- Zn₂InAlGa₂O₈ [Cm]: DFT-PBE mean atomic volume 11.3 Å³ per atom